DFT results

According to r2SCAN+rVV10, diamond(111), with one H on each top C atom, after adsorbing 1.1 O per nm² (0.88 nm² cell) (remark: from a provisional projection) has a mean O-C ICOHP (added O bonded to 1 C and 1 H) of -11.43 eV, a mean O-C bond order ICOBI (added O bonded to 1 C and 1 H) of 0.93, a mean O-H ICOHP (added O bonded to 1 C and 1 H) of -9.57 eV and a mean O-H bond order ICOBI (added O bonded to 1 C and 1 H) of 0.82.